Calculated properties

## Cd4MgZnSe5Te [Cm], -2% biaxial strain in the (001) plane
PET-OMat-S (machine-learned potential) results
volume: 28.8 Å³/atom

## Zn<sub>2</sub>AgSc [Fm-3m]
DFT-LDA results
volume: 15.4 Å³/atom